DFT results

| Compound | Space group | Functional | Heat of formation [eV atom⁻¹] |
|---|---|---|---|
| rhombohedral ordered MgIn1.5Ga0.5O4 | #166 | PBEsol | -2.02 |